CoFe (space group Pm-3m, No. 221), (110) facet, 4.0 Å slab by DFT (PBEsol) -> work function 4.86 eV